Calculated properties

LDA gives Mo substituting for Si in Si (space group Ia-3) (1 in 64) (remark: doubtful: the moment doesn't fit the electron count, so bands are partly filled on this k-mesh) a total magnetic moment per cell of 1.75 μ_B and a largest local magnetic moment (spin contribution) of 1.021 μ_B.
PBEsol gives Zr2NbIn (space group P4/mmm) a volume of 21 Å³ per atom.